1. ZnCu$_2$Cl$_4$ [I$\bar{4}$2m, No. 121]: HSE06 theoretical VBM–CBM gap 3.19 eV
2. calcium hexafluorotitanate [Imma, No. 74]: r²SCAN theoretical VBM–CBM gap 3.44 eV
3. MgCaGe$_2$O$_6$ [C2/c, No. 15]: HSE06 theoretical VBM–CBM gap 5.17 eV
4. Ni$_3$PbO$_6$ [Cmcm, No. 63]: HSE06 theoretical VBM–CBM gap 1.75 eV
5. La3AlC [Pm-3m]: r2SCAN+rVV10 theoretical VBM–CBM gap 0.00 eV
6. Ga$_2$BaSe$_4$ [I422, No. 97]: HSE06 theoretical VBM–CBM gap 2.84 eV
7. Fe$_{10}$N$_9$ [P$\bar{4}$m2, No. 115]: r²SCAN theoretical VBM–CBM gap 0.00 eV
8. PbCaF$_4$ [I4$_1$/amd, No. 141]: HSE06 with spin-orbit coupling theoretical VBM–CBM gap 5.68 eV